First-principles data

| formula | symmetry | theory | remark | result |
|---|---|---|---|---|
| WCoBaO$_6$ | C2 | r²SCAN+U | - | mean spins with what they induce (Co) 1 μB |
| Na10EuSn12 | I-43m | r²SCAN+U | - | mean spins with what they induce (Eu) 6.98 μB |
| FeBaO$_3$ | Cmcm | r²SCAN+U | - | mean spins with what they induce (Fe) 2 μB |
| Pd$_3$CuO$_6$ | P1 | r²SCAN+U | - | mean spins with what they induce (Cu) 1 μB |
| Gd$_2$ZnPo$_2$O$_{14}$S$_2$ | P-1 | r²SCAN | - | mean spins with what they induce (Gd) 7 μB |
| BiFeO3 | R-3c | r²SCAN | - | mean spins with what they induce (Fe) 4.72 μB |
| Ac2MgCoO6 | Fm-3m | r²SCAN+U | - | mean spins with what they induce (Co) 1 μB |
| half-Heusler CoNbSb | - | r²SCAN | - | mean spins with what they induce (Co) 0.98 μB |
| Ruddlesden-Popper Mn$_2$LaCa$_2$O$_7$ | I4/mmm | r²SCAN | - | mean spins with what they induce (Mn) 3.49 μB |
| PtCoV$_2$ | P4/mmm | r²SCAN | With all its spins parallel, the crystal lies 21 meV per spin above this order in r2SCAN, which is far less than in the model. So its spins don't follow the model, and none of these values can be relied on | mean spins with what they induce (V) 0.70 μB; mean spins with what they induce (Co) 1.22 μB |
| TcAg$_2$F$_6$ | P4$_2$/mnm | r²SCAN | - | mean spins with what they induce (Tc) 3 μB |
| OsRb$_2$Br$_4$F$_2$ | C2/m | r²SCAN+rVV10 | - | mean spins with what they induce (Os) 2 μB |